Calculated properties

When the orthorhombic SrMg$_2$Pd(041) surface (Cmcm) is calculated with r2SCAN+rVV10, the vacuum work function is 3.07 eV. We ran PBE on the orthorhombic La$_9$InN$_6$(010) surface (Cmmm) and found that its vacuum work function is 2.10 eV. We ran r²SCAN on the (110) surface of SrPd3 (Pm-3m) and found that its vacuum work function is 3.24 eV. We ran r²SCAN on the (0001) surface of CaNi2Al4Si3 (P-3m1) (no spin) and found that its vacuum work function is 2.08 eV. We ran r²SCAN on the (0001) surface of Hf2Sb2N (P-3m1) and found that its vacuum work function is 4.55 eV. We ran r2SCAN+rVV10 on the tetragonal SrNi$_2$Sb$_2$(103) surface (I4/mmm) (nonmagnetic calculation) and found that its vacuum work function is 3.90 eV. We ran r²SCAN on the tetragonal Ti$_4$MoSiSb$_2$(100) surface (I4/mcm) and found that its vacuum work function is 4.11 eV. When the orthorhombic LaRu$_2$B$_2$(111) surface (Fddd) is calculated with PBE, the vacuum work function is 2.92 eV. We ran PBE on the rhombohedral Ba$_2$Sr$_2$Cu$_{15}$(0001) surface (R$\bar{3}$m) and found that its vacuum work function is 2.31 eV. When the (100) surface of CaPdPtSi2 (I4mm) is calculated with r²SCAN, the vacuum work function is 4.22 eV. When the CrB-type NiB(130) surface (nonmagnetic calculation) is calculated with r²SCAN, the vacuum work function is 5.32 eV. We ran r2SCAN+rVV10 on the tetragonal NaPdGa(001) surface (P4/nmm) and found that its vacuum work function is 2.50 eV. We ran r²SCAN on the orthorhombic La$_3$Tl$_5$(111) surface (Cmcm) and found that its vacuum work function is 3.20 eV. When the cubic ThAuPb(100) surface (F$\bar{4}$3m) is calculated with r²SCAN, the vacuum work function is 3.82 eV. When the (100) surface of BaPtSn3 (I4mm) is calculated with r²SCAN, the vacuum work function is 3.73 eV. When the tetragonal CsLiIr$_4$Si$_3$(001) surface (P4/mmm) is calculated with PBE, the vacuum work function is 1.12 eV. We ran PBE on the CsCl-type NiBe(310) surface (nonmagnetic calculation) and found that its vacuum work function is 4.41 eV. We ran PBE on the (103) surface of BaMg2Si2 (I4/mmm) and found that its vacuum work function is 3.26 eV. We ran PBE on the hexagonal Lu$_2$In(10$\bar{1}$2) surface (P6$_3$/mmc) and found that its vacuum work function is 3.64 eV. When the (10-12) surface of LaPt2In (P63/mmc) is calculated with r²SCAN, the vacuum work function is 3.61 eV. We ran PBE on the CsCl-type HfIr(211) surface and found that its vacuum work function is 3.83 eV. We ran r²SCAN on the (010) surface of Sr2Pd2Cd (Immm) and found that its vacuum work function is 2.92 eV. We ran r2SCAN+rVV10 on the tetragonal Mg$_2$PdAg(102) surface (P4/mmm) and found that its vacuum work function is 4.13 eV. We ran r²SCAN on the cubic SrAuPb(110) surface (F$\bar{4}$3m) and found that its vacuum work function is 3.21 eV.